First-principles data

Crystal  Space group  Theory  Result
Sr3Au3Zn8  Immm, No. 71  r2SCAN  gold 5d occupation number per atom 9.8; barycentre of the filled part of the Au 5d band referenced to the Fermi energy -4.85 eV; zinc 3d occupation number per atom 10; barycentre of the filled part of the Zn 3d band referenced to the Fermi energy -7.50 eV
inverse Heusler Mn2RhGa  F-43m, No. 216  r2SCAN  gallium 4p occupation number per atom 2.7; barycentre of the filled part of the Ga 4p band referenced to the Fermi energy -3.66 eV
Ni2Pt  C2/m  r2SCAN  nickel 3d occupation number per atom 8.7; barycentre of the filled part of the Ni 3d band referenced to the Fermi energy -2.18 eV; platinum 5d occupation number per atom 9.0; barycentre of the filled part of the Pt 5d band referenced to the Fermi energy -3.88 eV
La12Pd5Sn  Immm, No. 71  r2SCAN  tin 5s occupation number per atom 1.4; barycentre of the filled part of the Sn 5s band referenced to the Fermi energy -7.23 eV; tin 5p occupation number per atom 3.0; barycentre of the filled part of the Sn 5p band referenced to the Fermi energy -1.88 eV
CaLaAgIn  F-43m, No. 216  r2SCAN  lanthanum 5d occupation number per atom 2.4; barycentre of the filled part of the La 5d band referenced to the Fermi energy -1.68 eV; lanthanum 4f occupation number per atom 0.1; barycentre of the filled part of the La 4f band referenced to the Fermi energy -1.10 eV; silver 4d occupation number per atom 9.8; barycentre of the filled part of the Ag 4d band referenced to the Fermi energy -4.68 eV
ScNiRhGa  F-43m  r2SCAN  gallium 4s occupation number per atom 1.2; barycentre of the filled part of the Ga 4s band referenced to the Fermi energy -7.46 eV; gallium 4p occupation number per atom 2.5; barycentre of the filled part of the Ga 4p band referenced to the Fermi energy -3.51 eV
KSr2PuO5  Immm, No. 71  r²SCAN+U  oxygen 2p occupation number per atom 5.0; occupied O 2p band center relative to the valence band maximum -1.92 eV
Y4P3S  I4/mmm  r2SCAN  yttrium 4d occupation number per atom 2.0; phosphorus 3p occupation number per atom 4.0; barycentre of the filled part of the P 3p band referenced to the Fermi energy -3.05 eV; sulfur 3p occupation number per atom 4.7; barycentre of the filled part of the S 3p band referenced to the Fermi energy -4.96 eV
RbRhAs  P4/nmm, No. 129  r²SCAN+rVV10  arsenic 4p occupation number per atom 3.7; barycentre of the filled part of the As 4p band referenced to the Fermi energy -4.14 eV
Cu2AuGeSe4  I-42m, No. 121  r2SCAN  copper 3d occupation number per atom 9.7; barycentre of the filled part of the Cu 3d band referenced to the Fermi energy -2.18 eV; gold 5d occupation number per atom 9.6; barycentre of the filled part of the Au 5d band referenced to the Fermi energy -3.58 eV; germanium 4s occupation number per atom 1.4; barycentre of the filled part of the Ge 4s band referenced to the Fermi energy -9.73 eV
Ni8Al2Si  C2/m, No. 12  r2SCAN  nickel 3d occupation number per atom 8.9; barycentre of the filled part of the Ni 3d band referenced to the Fermi energy -2.02 eV; aluminum 3p occupation number per atom 2.5; barycentre of the filled part of the Al 3p band referenced to the Fermi energy -4.35 eV; silicon 3p occupation number per atom 3.1; barycentre of the filled part of the Si 3p band referenced to the Fermi energy -4.91 eV
SbClF8  P-1, No. 2  r²SCAN+rVV10  antimony 5s occupation number per atom 0.6; occupied Sb 5s band center relative to the valence band maximum -7.01 eV; antimony 5p occupation number per atom 0.8; occupied Sb 5p band center relative to the valence band maximum -3.84 eV; chlorine 3p occupation number per atom 3.4; occupied Cl 3p band center relative to the valence band maximum -4.47 eV